Calculated properties

- Br at the Σ9 (114)[1-10] symmetric tilt grain boundary in bcc Mo, substituting for Mo 1.6 Å from the boundary plane, one solute atom per 0.84 nm²: r2SCAN (remark: this method missed its lab check) segregation energy ΔE_seg from a bulk Mo substitutional site (negative if bound) -1.69 eV